Calculated properties

a C vacancy near the interface of SiO2 on the polar faces of 4H-SiC (model 3), 0.7 Å into the 4H-SiC from interface 2, the C face, (000-1), of 4H-SiC against SiO2, at a site bonded to 4 Si | r2SCAN (remark: one site in one model; shallow levels aren't counted; the defect moves or rebonds away from this site; includes a wider rearrangement of the stack) | trap charge state in equilibrium with EF at Ev of 4H-SiC 2 e | thermodynamically stable charge state with the Fermi level at the 4H-SiC CBM 0.00 e
reaction Ru(acac)3* → Ru(acac)2* + acac* on Al-terminated RuAl(100) precovered with 1.9 CH3CH(CH2)CH3 per nm², 1.61 nm² cell, acac: acetylacetonate | RPBE//rev-vdW-DF2 (remark: a lower path may have been missed; any barrier to entering the layer is left out; no saddle, and the path may rise further) | energy of the highest point on the proposed path relative to the gas-phase reactant 0.52 eV
Re-substituted β-Ga2O3 (C2/m, Re on Ga sites, Re/(Re+Ga) = 4.17 at.%, 1.6×10²¹ cm⁻³), periodic supercell, dopant charge state q = 0, site next to 6 O, undoped r2SCAN cell parameters, site point group m, SOC not included | LAK on r2SCAN geometries (remark: not checked against measurements; dopant states pin the Fermi level, so the carrier count is an estimate) | calculated average majority-spin Re d-level energy in the gap above the valence-band edge 2.43 eV | calculated minimum energy of the spin-majority Re d level in the band gap, measured from the valence band maximum 2.19 eV | calculated top of the spin-majority Re d states within the gap relative to the valence band maximum 2.67 eV | electron filling of the spin-majority Re d-derived gap level 100 % | percentage of the majority-spin Re d level in the gap residing on Re 77 %
ZnTe, P-for-Te substitution, -1 charge state, 1 × 10²⁰ defects per cm³, excluding phonon scattering by free carriers | r2SCAN + T-matrix and Boltzmann transport (remark: this method missed its lab check on dopants that give free carriers; the defect's scattering is probably a little low) | κ_lat at room temperature with boundary scattering (L = 20 nm) 2.61 W/(m·K) | κ_lat at room temperature with boundary scattering (L = 100 nm) 5.27 W/(m·K) | κ_lat at room temperature with boundary scattering (L = 1000 nm) 10.2 W/(m·K)
α-cristobalite SiO2(101) with 4.9 single silanols per nm², reaction O-H* + Cr(acac)3 → O-Cr(acac)2* + Hacac (first ligand exchange), 1.63 nm² cell | HSE06-D3(BJ)//r2SCAN+rVV10 (remark: r2SCAN+rVV10 missed its lab check on barriers; the path ends above the lowest product, and the step's own rise may be far lower; the saddle may be that of another motion) | overall energy barrier including desorption (largest rise from any state to a later one) 1.40 eV
CdTe, B in an interstitial position, μi = μi(pure element) for every species | rev-vdW-DF2 with HSE06 band edges (remark: a lower state may be missing; not checked against measurements) | E_form (EF at midgap) 3.29 eV | preferred defect charge q with the electron chemical potential at mid-gap 1 e
gaseous AsMe, name: methylarsenic | G0W0@ωB97X-D3(BJ)//ωB97X-D3(BJ) (remark: not checked against measurements) | EB of occupied level 1 (numbered from the HOMO, degenerate levels grouped) 8.8 eV | EB of occupied level 2 (numbered from the HOMO, degenerate levels grouped) 10.6 eV | EB of occupied level 3 (numbered from the HOMO, degenerate levels grouped) 11.2 eV | EB of occupied level 4 (numbered from the HOMO, degenerate levels grouped) 14.7 eV | EB of occupied level 5 (numbered from the HOMO, degenerate levels grouped) 16.8 eV | EB of occupied level 6 (numbered from the HOMO, degenerate levels grouped) 18.4 eV
Ge4Se3S (P-1), Si-for-S substitution, ordered structure, atoms exchanged with the bulk elements | r2SCAN+rVV10 with HSE06 band edges (remark: not checked against measurements) | E_form (EF at midgap) 2.33 eV | preferred defect charge q with the electron chemical potential at mid-gap -2 e
a-Ga-Zn-O (cation ratio Ga:Zn = 2:1), O atom (bonded to 2 Ga and 1 Zn at 1.83 to 1.95 Å) (the highest in coupling of 4 such), quenched, defect-free, sample ID 6 | r2SCAN (remark: such values missed their lab check; a learned potential made the glass) | NQCC C_Q for ¹⁷O 5.56 MHz | ηQ 0.21
Al3InP4 (P-43m), Se-for-P substitution, ordered alloy | HSE06 (remark: a further charge may be stable; this method missed its lab check) | highest stable defect charge state 1 e | minimum stable charge state 0.00 e
complex of WH(O)2Cl with Al(CH3)2Cl formed when WO2Cl2 and AlH(CH3)2 exchange ligands in the gas phase, multiplicity: singlet | ωB97X-D3(BJ) | W-Cl internuclear distance for the bond broken in going from reactants to products 2.61 angstrom | W–Cl Mayer BO (bond cleaved in the reaction) 0.48 | Al-H internuclear distance for the bond broken in going from reactants to products 3.74 angstrom | Al–H Mayer BO (bond cleaved in the reaction) 0.00 | W–H distance (bond formed in the reaction) 1.70 angstrom | W-H MBO (bond formed on reaction) 0.97
Si0.5Ge0.5(100)-(2×1), with one H on each dimer atom, etch step (*Si)GeH3 + H(g) → *Si• + GeH4(g) (H• breaking the last Ge-Si back bond, from the Ge side; once the site has reacted with 2 H2), at a site with one Ge that starts bonded to H at 1.53, H at 1.53, H at 1.54 and Si at 2.40 Å, whose 2.40 Å bond breaks, 1.22 nm² cell | r2SCAN+rVV10 (remark: may include the relief of strain in an etched pit; one random arrangement of the alloy) | Δμ per cell along the outward normal (final minus initial surface, any gaseous product removed) 0.03 e Å
c-In2O3, N-vacancy pair (N_O–V_In), charge +1, spin 1/2, on the In site with 6 O at a mean 2.19 Å, about C1 symmetry, nucleus: In with 5 O at 2.08 to 2.22 Å, 3.43 Å from the atom with the most spin | HSE06 (remark: this charge is never the stable one; the isotropic part lacks core polarization) | isotropic part of the ¹¹⁵In hyperfine interaction 12.9 MHz | axial hyperfine parameter b for indium-115 (with A∥ = a + 2b) 1.20 MHz
Al(N(CH3)2)2* + CuCl* → Al(N(CH3)2)2Cl* + Cu* over the η2-CuAl(001) surface terminated by Al and Cu (cell axes b < c < a) | r2SCAN+rVV10//rev-vdW-DF2 (remark: this method puts whole depositions too far uphill) | energy of reaction with all species adsorbed separately 0.28 eV
the reaction MoCl4* → MoCl3* + Cl* on Mo/Si-terminated tetragonal MoSi2(110) | rev-vdW-DF2 | Mo–Cl distance in the transition state, breaking bond 3.41 angstrom | rigid-slab imaginary frequency at the first-order saddle point, given as a positive number 86 1/cm | net Bader charge of the adsorbate at the transition state -1.38 e | ZPE difference between transition state and initial state -0.02 eV
a single Ag adatom on monolayer WSe2 under 1.5% of biaxial tension | r2SCAN+rVV10 | shortest distance to an Se atom at the most stable adsorption site 2.87 angstrom | zad − z_top(clean) at the lowest-energy site 2.14 angstrom | Bader charge at the preferred adsorption site 0.13 e | abs(ms) of the adatom from Hirshfeld partitioning, lowest-energy adsorption site 0.53 Bohr magnetons
bare W(110), one impact of a neutral 50 eV Ar atom, incident at 75° from the normal, on a line that passes 1.79 Å from W at the top and 1.24 Å from W at the top, slab at 0 K, depths below the host's highest atom, negative above it | r2SCAN molecular dynamics (remark: one trajectory, not a mean) | ΔE_pot(t = 207.4 fs) 0.22 eV
C2H4 on clean GaN(10-10), undissociated, 1.01 molecules/nm² | HSE06-D3//r2SCAN+rVV10 (remark: not checked against measurements) | adsorption energy, defined as E(adsorbate/surface) − E(surface) − E(free adsorbate) -1.91 eV
baddeleyite-type HfO2, Sr-Cu pair (Sr_Hf–Cu_i), minimum-energy configuration at every charge state | HSE06 (remark: not checked against measurements) | (+/0) donor level above the valence band 1.13 eV | pressure coefficient of ε(+1/0) − EV -2 meV/GPa | pressure dependence of the (+1/0) level depth below EC, d(EC − ET)/dP 2 meV/GPa
InP, Zr_i diffusion, path: the lowest for long-range travel, charge +4 | r2SCAN (remark: this method missed its lab check) | volume of migration, defined as +∂Em/∂p 2.0 Å3 | ∂Em/∂ε_biax in the (001) plane, tensile strain positive -8 meV/% | lower limit over orientations of the slope of hopping barrier versus tensile strain, uniaxial loading along [110] -32 meV/% | largest (most positive) strain coefficient of the migration energy among orientations, under uniaxial tension along [110] 24 meV/%
hydrogen interstitial (H_i) in amorphous Sn-Zn oxide with Sn:Zn = 1:1, model 3 (155 atoms/cell) | r2SCAN + transition-state theory (remark: a learned potential made the glass; the activation energy is too high, to judge by measurements on In-Ga-Zn oxides) | log₁₀(D / cm² s⁻¹) in charge state +1 at 100 °C -15.6 | log₁₀(D / cm² s⁻¹) in charge state +1 at 200 °C -12.8 | log₁₀(D / cm² s⁻¹) in charge state +1 at 300 °C -11.0 | log₁₀(D / cm² s⁻¹) in charge state +1 at 400 °C -9.7
aqueous cleavage of the Sn-O bond of Sn(CH3)(OH)2-OSn(OH)2CH3 (a cluster model of a tin-oxo resist) by water (helped by NH3), hydrolytic pathway, 1 M etchant, 3 added explicit waters | ωB97M-V/C-PCM//B3LYP-D4 (remark: this method missed its lab check; includes the metal's uptake of water; the metal may hold too few waters; forms with a further bridge, which can be much lower, were left out) | reactant-complex free energy at 25 °C, referenced to the free reactants -43.2 kJ/mol | free energy change from the separate reactants to the Sn-O bond-breaking transition state at 25 °C -11.5 kJ/mol | G(product complex) − G(separated reactants) at 25 °C -22.0 kJ/mol
uncovered (111) face of iridium, surface Ir atom (bonded to 9 Ir, and to Cl and W of the adsorbate; 0.1 Å above the adsorbate-free surface's top heavy atom; one of 2 alike) beside intact adsorbed WCl5, surface coverage 0.98 nm⁻² | r2SCAN on r2SCAN+rVV10 geometries | Bader charge on Ir in the ground state -0.01 e | atoms-in-molecules (AIM) charge on Ir with the core vacancy present and its charge counted -0.16 e
BCl3 on clean TiC(100), undissociated, 0.82 molecules/nm² | r2SCAN+rVV10 | d_min(Cl_ads-Ti_surf) 2.47 angstrom | d_min(B_ads-C_surf) 1.60 angstrom | largest B-Cl bond length change upon adsorption 0.226 angstrom